SevenNet-l3i5 (machine-learned potential) run on Ca2NbIrO6 in Fm-3m finished: E_f = -2.17 eV/atom
PET-OMat-S (machine-learned potential) run on Fe4CoPt3B4 in Amm2 finished: E_f = -0.12 eV/atom
PET-OMat-S (machine-learned potential) run on HfSn2Se3S3 in R3 (remark: doubtful: it includes the strain energy of another functional's geometry) finished: E_f = -0.66 eV/atom
MACE-MPA-0 (machine-learned potential) run on U3O8 (triuranium octoxide) in P-62m finished: E_f = -3.39 eV/atom; vs lab value: U3O8 (α, Amm2): formation enthalpy -854.1 kcal/mol (298 K, combustion calorimetry)
PET-OMAD-S (machine-learned potential) run on Pd3SeS5 in R3 (remark: doubtful: it includes the strain energy of another functional's geometry) finished: E_f = -0.26 eV/atom
HSE run on FeCoRuGe in P3m1, P3m1 ordering, 67% unlike pairs (remark: doubtful: it includes the strain energy of another functional's geometry) finished: E_f = -0.41 eV/atom
r²SCAN run on SrTiAs2O8 in C2/c finished: E_f = -2.30 eV/atom
AM05 run on Pb4Zn4Se7Te in P3m1 (remark: doubtful: it includes the strain energy of another functional's geometry) finished: E_f = -0.44 eV/atom
r²SCAN run on Ag2ZnBr2I2 in P1 finished: E_f = -0.71 eV/atom
vdW-DF2 run on PbLaBiZrO6 in R3 finished: E_f = -2.71 eV/atom
r²SCAN run on PbCdSSe in R-3m finished: E_f = -0.66 eV/atom
GGA-PBEsol run on NaNdTa2O6 in Fm-3m finished: E_f = -2.85 eV/atom
r²SCAN run on Ti4IrCo in P4/mmm (remark: doubtful: it includes the strain energy of another functional's geometry) finished: E_f = -0.52 eV/atom
GGA-PBEsol run on Y6AsP4Bi in C2/m finished: E_f = -1.50 eV/atom
HSE run on Sc2SbBi in R-3m finished: E_f = -1.00 eV/atom
r2SCAN+SOC run on Ta3W2 in I4/mmm finished: E_f = -0.08 eV/atom
r²SCAN run on Ag2InSbSe4 in Cccm finished: E_f = -0.33 eV/atom
r²SCAN run on Sn2TaZrO6 in R3m finished: E_f = -2.34 eV/atom
GAM run on Sn6H16O4P2 in P-1 (remark: doubtful: it includes the strain energy of another functional's geometry) finished: E_f = -0.16 eV/atom
r²SCAN run on ZnIn2GeO6 in P-6m2 finished: E_f = -1.67 eV/atom
GGA-PBEsol run on K2SrZn2Se3S in P1, P1 ordering, 41% unlike pairs (remark: doubtful: it relaxed to a cell whose proportions differ from the given one's by over 8%) finished: E_f = -1.18 eV/atom
vdW-DF2 run on CaCoRuSiGe in P4mm finished: E_f = -0.47 eV/atom
revTPSS run on Ca2SiO4 (dicalcium silicate) in P21/m (remark: doubtful: it includes the strain energy of another functional's geometry) finished: E_f = -3.05 eV/atom; vs lab value: Ca2SiO4 (β (larnite), P21/c): formation enthalpy -2255 kJ/mol (298.15 K)
RPA@r2SCAN run on CuAgB2S4 in I-4 finished: E_f = -0.47 eV/atom
GGA-PBEsol run on CdY2Cu2 in P4/mbm finished: E_f = -0.31 eV/atom
TPSS run on TaV2C2 in Cmc21 (remark: doubtful: it includes the strain energy of another functional's geometry) finished: E_f = -0.57 eV/atom
SCAN run on CsClF2 in R-3m (remark: doubtful: it includes the strain energy of another functional's geometry) finished: E_f = -1.84 eV/atom
PET-MAD-S 1.6 (machine-learned potential) run on K2HgSnS2Te2 in Fmm2 finished: E_f = -0.69 eV/atom
HSE run on Hf2ZrSnTe6S2 in P2/m (remark: doubtful: it includes the strain energy of another functional's geometry) finished: E_f = -0.94 eV/atom
GGA-PBEsol run on Nb4Ru5Cu in C2/m finished: E_f = -0.16 eV/atom
rev-vdW-DF2 run on NbPt2SSe5 in Cm finished: E_f = -0.51 eV/atom
r²SCAN run on NaAg2YCl6 in R3 finished: E_f = -1.73 eV/atom